DFT-r2SCAN gives trigonal Zn₂SrAs₂ (P3̄m1) an ε∞ of 10.8, a phonon contribution to the static permittivity of 7.45, a real part of the refractive index of 3.28, a birefringence of 0.185, a sub-bandgap reflectance of 0.284 and an electronic part of the polarisability (αel) of 20.4 Å³ per formula unit. DFT-HSE06 gives hexagonal HoCsS₂ (P6₃/mmc) an ε∞ of 4.54, a real part of the refractive index of 2.13, a birefringence of 0.098, a sub-bandgap reflectance of 0.131 and an electronic part of the polarisability (αel) of 14.6 Å³ per formula unit. DFT-HSE06 predicts that rhombohedral InBiTe₂ (R3m) has an ε∞ of 26.0, a real part of the refractive index of 5.09, a birefringence of 0.533, a sub-bandgap reflectance of 0.451 and an electronic part of the polarisability (αel) of 29.1 Å³ per formula unit. PBEsol+U predicts that monoclinic Ru₃Ba₂O₁₀ (C2/m) (remark: has imaginary modes) has an ε∞ of 8.85, a real part of the refractive index of 2.97, a birefringence of 1.052, a sub-bandgap reflectance of 0.247, an electronic part of the polarisability (αel) of 36.5 Å³ per formula unit and a frequency of the highest polar LO mode of 760 1/cm. DFT-r2SCAN gives trigonal RbGeIO₆ (P312) an ε∞ of 2.87, a phonon contribution to the static permittivity of 4.01, a real part of the refractive index of 1.69, a birefringence of 0.226, a sub-bandgap reflectance of 0.066 and an electronic part of the polarisability (αel) of 12.9 Å³ per formula unit. DFT-HSE06 gives calcium ferrite-type Sc₂SrO₄ an ε∞ of 3.89, a real part of the refractive index of 1.97, a birefringence of 0.054, a sub-bandgap reflectance of 0.107 and an electronic part of the polarisability (αel) of 10.2 Å³ per formula unit. DFT-HSE06 gives Zn2TaN3 (Cmc21) an ε∞ of 5.88, a real part of the refractive index of 2.42, a birefringence of 0.057, a sub-bandgap reflectance of 0.173 and an electronic part of the polarisability (αel) of 11.2 Å³ per formula unit. DFT-HSE06 gives high-pressure orthorhombic FeP₄ an ε∞ of 14.3, a real part of the refractive index of 3.78, a birefringence of 0.126, a sub-bandgap reflectance of 0.338 and an electronic part of the polarisability (αel) of 13.7 Å³ per formula unit. r²SCAN+U and HSE06 predicts that clinopyroxene MnSrGe₂O₆ has an ε∞ of 3.28, a phonon contribution to the static permittivity of 6.54, a real part of the refractive index of 1.81, a birefringence of 0.040, a sub-bandgap reflectance of 0.083 and an electronic part of the polarisability (αel) of 13.5 Å³ per formula unit. PBEsol+U gives rhombohedral VMgO₂ (R3̄m) an ε∞ of 4.67, a phonon contribution to the static permittivity of 5.32, a real part of the refractive index of 2.16, a birefringence of 0.183, a sub-bandgap reflectance of 0.135 and an electronic part of the polarisability (αel) of 5.05 Å³ per formula unit. r²SCAN and r²SCAN+rVV10 gives LiNO3·3H2O (Cmcm) (remark: has imaginary modes) an ε∞ of 2.19, a real part of the refractive index of 1.48, a birefringence of 0.157, a sub-bandgap reflectance of 0.037, an electronic part of the polarisability (αel) of 8.20 Å³ per formula unit and a frequency of the highest polar LO mode of 3719 1/cm. Measurements on it find a refractive index of 1.365 (single crystal, at 589 nm, least principal value). DFT-r2SCAN predicts that monoclinic Ti₂Ga₂O₇ (P2₁/c) has an ε∞ of 3.95, a phonon contribution to the static permittivity of 6.62, a real part of the refractive index of 1.99, a birefringence of 0.098, a sub-bandgap reflectance of 0.109 and an electronic part of the polarisability (αel) of 16.3 Å³ per formula unit. DFT-r2SCAN predicts that cubic PbCaF₆ (Fm3̄m) (remark: has imaginary modes) has an ε∞ of 1.97, a real part of the refractive index of 1.40, a birefringence of 0.000, a sub-bandgap reflectance of 0.028, an electronic part of the polarisability (αel) of 9.37 Å³ per formula unit and a frequency of the highest polar LO mode of 584 1/cm. DFT-HSE06 gives Mg2NiO3 (Immm) an ε∞ of 3.58, a real part of the refractive index of 1.89, a birefringence of 0.062, a sub-bandgap reflectance of 0.095 and an electronic part of the polarisability (αel) of 6.12 Å³ per formula unit. DFT-r2SCAN predicts that La2PdO2 (I4/mmm) has an ε∞ of 14.4, a phonon contribution to the static permittivity of 24.1, a real part of the refractive index of 3.80, a birefringence of 1.482, a sub-bandgap reflectance of 0.340 and an electronic part of the polarisability (αel) of 20.2 Å³ per formula unit. PBEsol+U predicts that paramelaconite (Cu₄O₃) has an ε∞ of 7.07, a phonon contribution to the static permittivity of 1.48, a real part of the refractive index of 2.66, a birefringence of 0.086, a sub-bandgap reflectance of 0.206 and an electronic part of the polarisability (αel) of 13.3 Å³ per formula unit. DFT-HSE06 gives orthorhombic PdLi₂P₂O₇ (Imma) an ε∞ of 2.71, a real part of the refractive index of 1.65, a birefringence of 0.032, a sub-bandgap reflectance of 0.060 and an electronic part of the polarisability (αel) of 12.9 Å³ per formula unit. r²SCAN+U+rVV10 and HSE06 gives cubic WCs₂Br₆ (Fm3̄m) an ε∞ of 3.54, a phonon contribution to the static permittivity of 2.12, a real part of the refractive index of 1.88, a birefringence of 0.000, a sub-bandgap reflectance of 0.094 and an electronic part of the polarisability (αel) of 33.3 Å³ per formula unit. DFT-HSE06 predicts that CdEr₂S₄ spinel has an ε∞ of 5.29, a real part of the refractive index of 2.30, a birefringence of 0.000, a sub-bandgap reflectance of 0.155 and an electronic part of the polarisability (αel) of 24.4 Å³ per formula unit. DFT-HSE06 gives monoclinic C₄H₆Mn₂O₆ (P2₁/c) an ε∞ of 2.70, a real part of the refractive index of 1.64, a birefringence of 0.105, a sub-bandgap reflectance of 0.059 and an electronic part of the polarisability (αel) of 14.7 Å³ per formula unit. DFT-r2SCAN gives triclinic LaSeO₃F (P1̄) an ε∞ of 2.81, a phonon contribution to the static permittivity of 5.86, a real part of the refractive index of 1.68, a birefringence of 0.208, a sub-bandgap reflectance of 0.064 and an electronic part of the polarisability (αel) of 10.4 Å³ per formula unit. r²SCAN and r²SCAN+rVV10 gives orthorhombic RbGeBr₃ (Pna2₁) an ε∞ of 4.06, a phonon contribution to the static permittivity of 5.12, a real part of the refractive index of 2.01, a birefringence of 0.052, a sub-bandgap reflectance of 0.113 and an electronic part of the polarisability (αel) of 20.4 Å³ per formula unit. DFT-HSE06 gives Ag2FeAlO4 (P-3m1) an ε∞ of 5.54, a real part of the refractive index of 2.35, a birefringence of 0.119, a sub-bandgap reflectance of 0.163 and an electronic part of the polarisability (αel) of 13.5 Å³ per formula unit. DFT-r2SCAN gives rhombohedral KTe₃O₆F (R3̄) an ε∞ of 3.83, a phonon contribution to the static permittivity of 15.9, a real part of the refractive index of 1.96, a birefringence of 0.317, a sub-bandgap reflectance of 0.105 and an electronic part of the polarisability (αel) of 21.1 Å³ per formula unit. DFT-r2SCAN gives orthorhombic TlSCN (Pbcm) an ε∞ of 4.43, a phonon contribution to the static permittivity of 17.3, a real part of the refractive index of 2.10, a birefringence of 0.245, a sub-bandgap reflectance of 0.127 and an electronic part of the polarisability (αel) of 11.1 Å³ per formula unit. DFT-r2SCAN gives orthorhombic MgBaTe₂O₇ (Ama2) an ε∞ of 3.76, a phonon contribution to the static permittivity of 10.1, a real part of the refractive index of 1.94, a birefringence of 0.192, a sub-bandgap reflectance of 0.102 and an electronic part of the polarisability (αel) of 17.9 Å³ per formula unit. r²SCAN+U and HSE06 gives monoclinic CoCa₂SrF₈ (P2/m) an ε∞ of 2.22, a phonon contribution to the static permittivity of 12.5, a real part of the refractive index of 1.49, a birefringence of 0.008, a sub-bandgap reflectance of 0.039 and an electronic part of the polarisability (αel) of 11.0 Å³ per formula unit. DFT-HSE06 gives tetragonal SnZn₂GeN₄ (I4̄) an ε∞ of 5.79, a real part of the refractive index of 2.41, a birefringence of 0.020, a sub-bandgap reflectance of 0.170 and an electronic part of the polarisability (αel) of 14.5 Å³ per formula unit. DFT-HSE06 predicts that triclinic Na₂Co(SeO₄)₂·2H₂O (P1̄) has an ε∞ of 2.65, a real part of the refractive index of 1.63, a birefringence of 0.055, a sub-bandgap reflectance of 0.057 and an electronic part of the polarisability (αel) of 17.3 Å³ per formula unit. DFT-HSE06 gives tetragonal RhSbO₄ (I4₁md) an ε∞ of 5.40, a real part of the refractive index of 2.32, a birefringence of 0.220, a sub-bandgap reflectance of 0.159 and an electronic part of the polarisability (αel) of 9.52 Å³ per formula unit. DFT-r2SCAN predicts that cubic Ba₄LiSb₃O₁₂ (Im3̄m) has an ε∞ of 4.06, a phonon contribution to the static permittivity of 20.5, a real part of the refractive index of 2.01, a birefringence of 0.000, a sub-bandgap reflectance of 0.113 and an electronic part of the polarisability (αel) of 33.7 Å³ per formula unit. DFT-HSE06 gives tetragonal SnCd₂SiP₄ (I4̄) an ε∞ of 9.35, a real part of the refractive index of 3.06, a birefringence of 0.002, a sub-bandgap reflectance of 0.257 and an electronic part of the polarisability (αel) of 32.8 Å³ per formula unit.